DFT results

Within GAM, LuBr₂Cl in P1 is found to have a harmonic mean of the directional hole effective masses of 1.188 m0.